vapor-phase ligand metathesis of B(CH3)3 with SiH2Cl2 giving BCl(CH3)2 and SiH2ClCH3
functional: ωB97X-D3(BJ)
length of the reacting B–C bond in the first reactant: 1.58 angstrom
B–C Mayer bond order in the first reactant (reacting bond): 1.19
Hirshfeld charge of B in the first reactant: 0.20 e
r(Si-Cl) for the reacting bond of reactant 2: 2.04 angstrom
Mayer's bond order for the reacting silicon-chlorine bond in the second-listed reactant: 1.18
charge on the silicon centre in the second reactant by Hirshfeld partitioning: 0.35 e

InGaZnO4 (amorphous), Zn atom (bonded to 4 O; 3.65 Å from the defect) at an O vacancy (charge +2; the missing O was bonded to 1 In, 1 Ga and 1 Zn; nearest metals Zn at 2.3 Å, In at 2.6 Å, Ga at 2.7 Å, Zn at 3.2 Å and In at 3.4 Å)
functional: DFT-r2SCAN
remark: not checked against measurements; a learned potential made the glass; without the cell's charged background, about 0.2 eV higher per unit of positive charge; with the core hole its sign may differ
initial-state Zn 1s core-level shift (CLS) from the mean Zn binding energy in the defect-free film: 0.21 eV
Zn 1s binding energy shift without final-state effects, relative to the same atom in the absence of the defect: 0.14 eV